Simulation summary

orthorhombic MoW2N6 in C222, no. 21; r2SCAN; mean nearest-neighbour (NN) distance of molybdenum for a coordination number of 4: 1.835 Å